{"compound": "short-circuited thin-film capacitor of (001)-oriented P4mm PbTiO3 contacted by the RuO2 planes of two SrRuO3(001) electrodes", "system": "17 cation layers, PbO-terminated, cubic perovskite SrRuO3 electrodes clamped to the film's in-plane lattice, abrupt interfaces, single-domain state, Ca-terminated top interface (all outermost film cations replaced), upward polarization toward the top interface", "method": "RPBE on r2SCAN+rVV10 geometries", "remark": "the same calculation in HSE06 missed its lab check; sensitive to spin; a band edge is near the Fermi level in r2SCAN+rVV10, so carriers may spill into the film", "Φ_n (P pointing away from the interface) [eV]": 1.06, "electron barrier height for polarization directed toward the interface [eV]": -0.10, "hole Schottky barrier height with polarization pointing away from the interface [eV]": 0.64, "φ_Bp at the interface where P points from the film into the electrode [eV]": 1.80}
{"compound": "a shorted capacitor of wurtzite Al0.67Sc0.33N (0001) between Ti-ended TiN(111) electrodes", "system": "8 cation planes thick, ordered alloy with zigzag chains of the rarer cation, rock-salt TiN strained to fit the film, abrupt single-domain model, with 1/3 H added for each outermost cation at its top interface, polarized toward the top interface", "method": "PBEsol on r2SCAN+rVV10 geometries", "remark": "the same calculation in HSE06 missed its lab check; the electrode is strained by up to 5.6%", "Φ_n (P pointing away from the interface) [eV]": 0.54, "electron barrier height for polarization directed toward the interface [eV]": 1.24, "hole Schottky barrier height with polarization pointing away from the interface [eV]": 2.35, "φ_Bp at the interface where P points from the film into the electrode [eV]": 1.65}
{"compound": "shorted metal/ferroelectric/metal capacitor with a tetragonal BaTiO3 (001) film (space group P4mm) between a SrO-ended SrRuO3(001) bottom contact and an Au(001) top contact", "system": "film of 17 cation planes, TiO2-terminated on both sides, cubic SrRuO3 perovskite and fcc gold adopting the film's in-plane lattice, abrupt single-domain model, polarized away from the top interface", "method": "HSE06 band edges on the r2SCAN+rVV10 line-up", "remark": "this method missed its lab check; sensitive to the k-mesh; a band edge is near the Fermi level in r2SCAN+rVV10, so carriers may spill into the film", "Φ_n (P pointing away from the interface) [eV]": 0.56, "electron barrier height for polarization directed toward the interface [eV]": 0.55, "hole Schottky barrier height with polarization pointing away from the interface [eV]": 2.77, "φ_Bp at the interface where P points from the film into the electrode [eV]": 2.78}
{"compound": "MFM capacitor at 0 V (ferroelectric: Pca21 Hf0.5Zr0.5O2 (111), both electrodes: Pt (111))", "system": "6 cation planes thick, ordered alloy, fcc Pt strained to fit the film, abrupt single-domain model, polarization counted from cubic fluorite, with 1/2 H added for each outermost cation at its top interface, polarized away from the top interface", "method": "PBEsol on r2SCAN+rVV10 geometries", "remark": "the same calculation in HSE06 missed its lab check", "Φ_n (P pointing away from the interface) [eV]": 1.81, "electron barrier height for polarization directed toward the interface [eV]": 2.04, "hole Schottky barrier height with polarization pointing away from the interface [eV]": 2.20, "φ_Bp at the interface where P points from the film into the electrode [eV]": 1.97}
{"compound": "orthorhombic (Pca2_1) Hf0.5Zr0.5O2(001) ferroelectric capacitor with W(110) electrodes at zero bias", "system": "8 cation planes thick, ordered alloy, bcc W strained to fit the film, abrupt single-domain model, polarization counted from cubic fluorite, with Hf in place of all the outermost cations at its top interface, polarized away from the top interface", "method": "PBEsol on r2SCAN+rVV10 geometries", "remark": "the same calculation in HSE06 missed its lab check", "Φ_n (P pointing away from the interface) [eV]": 1.23, "electron barrier height for polarization directed toward the interface [eV]": 1.77, "hole Schottky barrier height with polarization pointing away from the interface [eV]": 2.82, "φ_Bp at the interface where P points from the film into the electrode [eV]": 2.28}
{"compound": "a shorted capacitor of wurtzite Al0.67Sc0.33N (0001) between Mo(110) electrodes", "system": "8 cation planes thick, ordered alloy with zigzag chains of the rarer cation, bcc Mo strained to fit the film, single domain, with Y in place of all the outermost cations at its top interface, polarized away from the top interface", "method": "PBEsol on r2SCAN+rVV10 geometries", "remark": "the same calculation in HSE06 missed its lab check; carriers spilled into the film in r2SCAN+rVV10, so barriers and fields reflect a pinned band edge, not the interface", "Φ_n (P pointing away from the interface) [eV]": -0.45, "electron barrier height for polarization directed toward the interface [eV]": 1.31, "hole Schottky barrier height with polarization pointing away from the interface [eV]": 3.36, "φ_Bp at the interface where P points from the film into the electrode [eV]": 1.60}
{"compound": "a shorted capacitor of polar (Pca21) ZrO2 (001) between W(110) electrodes", "system": "8 cation planes thick, bcc W strained to fit the film, abrupt single-domain model, polarization counted from cubic fluorite, with 1 O added for each outermost cation at its top interface, polarized toward the top interface", "method": "TASK on r2SCAN+rVV10 geometries", "remark": "the same calculation in HSE06 missed its lab check", "Φ_n (P pointing away from the interface) [eV]": 1.81, "electron barrier height for polarization directed toward the interface [eV]": 1.60, "hole Schottky barrier height with polarization pointing away from the interface [eV]": 3.31, "φ_Bp at the interface where P points from the film into the electrode [eV]": 3.52}
{"compound": "orthorhombic (Pca2_1) HfO2(001) ferroelectric capacitor with Mo(110) electrodes at zero bias", "system": "8 cation planes thick, bcc Mo strained to fit the film, abrupt single-domain model, polarization counted from cubic fluorite, with 1/2 O added for each outermost cation at its top interface, polarized toward the top interface", "method": "PBEsol on r2SCAN+rVV10 geometries", "remark": "the same calculation in HSE06 missed its lab check", "Φ_n (P pointing away from the interface) [eV]": 1.57, "electron barrier height for polarization directed toward the interface [eV]": 1.43, "hole Schottky barrier height with polarization pointing away from the interface [eV]": 2.80, "φ_Bp at the interface where P points from the film into the electrode [eV]": 2.93}
{"compound": "a shorted capacitor of polar (Pca21) Hf0.5Zr0.5O2 (001) between Mo-ended MoN(0001) electrodes", "system": "8 cation planes thick, ordered alloy, NiAs-type MoN strained to fit the film, abrupt single-domain model, polarization counted from cubic fluorite", "method": "LDA on r2SCAN+rVV10 geometries", "remark": "the same calculation in HSE06 missed its lab check; the electrode is strained by up to 8.1%", "Φ_n (P pointing away from the interface) [eV]": 0.98, "electron barrier height for polarization directed toward the interface [eV]": 1.89, "hole Schottky barrier height with polarization pointing away from the interface [eV]": 3.02, "φ_Bp at the interface where P points from the film into the electrode [eV]": 2.10}
{"compound": "shorted metal/ferroelectric/metal capacitor with a tetragonal PbTiO3 (001) film (space group P4mm) between a SrO-ended SrRuO3(001) bottom contact and an Ag(001) top contact", "system": "17-cation-plane film with TiO2 terminations, cubic-perovskite SrRuO3 and fcc Ag matched to the film in-plane lattice, sharp interfaces, single domain, P pointing toward the bottom interface after spontaneously switching from the opposite state", "method": "HSE06 band edges on the r2SCAN+rVV10 line-up", "remark": "this method missed its lab check; the top electrode is strained by up to 5.0%; sensitive to the k-mesh; carriers spilled into the film in r2SCAN+rVV10, so barriers and fields reflect a pinned band edge, not the interface", "Φ_n (P pointing away from the interface) [eV]": 1.36, "electron barrier height for polarization directed toward the interface [eV]": 0.15, "hole Schottky barrier height with polarization pointing away from the interface [eV]": 1.52, "φ_Bp at the interface where P points from the film into the electrode [eV]": 2.72}
{"compound": "short-circuited TiN(111)/Pca2_1-Hf0.5Zr0.5O2(001)/TiN(111) heterostructure with each electrode terminated by its Ti plane", "system": "8 cation planes, ordered alloy model, TiN in the rock-salt structure strained to fit the film, abrupt interfaces with a single polar domain, P counted from cubic fluorite, top-interface first electrode plane with its metal swapped for Mo, polarized away from the top interface", "method": "LDA on r2SCAN+rVV10 geometries", "remark": "the same calculation in HSE06 missed its lab check; the film became distorted at an interface", "Φ_n (P pointing away from the interface) [eV]": 1.10, "electron barrier height for polarization directed toward the interface [eV]": 0.29, "hole Schottky barrier height with polarization pointing away from the interface [eV]": 2.85, "φ_Bp at the interface where P points from the film into the electrode [eV]": 3.65}
{"compound": "short-circuited Pt/PbTiO3/Pt heterostructure (tetragonal P4mm film, all layers (001)-oriented)", "system": "17 cation planes, PbO-terminated, fcc Pt strained to the film, abrupt single-domain model, Ba in place of all the outermost cations at the top interface, polarized away from the top interface", "method": "PBEsol with a finer k-mesh on r2SCAN+rVV10 geometries", "remark": "the same calculation in HSE06 missed its lab check", "Φ_n (P pointing away from the interface) [eV]": 1.30, "electron barrier height for polarization directed toward the interface [eV]": 0.80, "hole Schottky barrier height with polarization pointing away from the interface [eV]": 0.39, "φ_Bp at the interface where P points from the film into the electrode [eV]": 0.88}